BAs:Te (F-43m, [Te] = 1.1×10²¹ cm⁻³, 3.12% of the As sublattice), periodic array of neutral dopants, at the undoped r2SCAN lattice, site symmetry -43m; r²SCAN (remark: not checked against measurements); mean NN distance dNN of Te 2.220 Å; displacement of the Te atom from its ideal lattice site 0.00 Å; avg. NN bond length of the replaced host atom (undoped) 2.072 Å